Calculated properties

When Al on Si's site next to interstitial H in ZrSiO4 [I41/amd] (charge +1, spin 1/2, about C1 symmetry, nucleus: Zr with 8 O at 2.06 to 2.32 Å, 2.23 Å from the atom with the most spin) is calculated with HSE06 (remark: the isotropic part lacks core polarization), the ⁹¹Zr anisotropic hyperfine coupling constant b (A∥ = a + 2b) is 0.54 MHz.